NbZr2O6 (P-3m1) / PBEsol / volume per atom: 10.5 Å³ per atom
BaSrHf2O6 (P4/mmm), +1% biaxial strain in the (100) plane / PET-OMat-S (machine-learned potential) / volume per atom: 14.7 Å³ per atom
ordered Hf1.5Ti1.5C2 (P3m1) / r2SCAN / volume per atom: 13.9 Å³ per atom
ordered W0.5Mo1.5N (Imm2) / PET-MAD-S 1.6 (machine-learned potential) / volume per atom: 12.1 Å³ per atom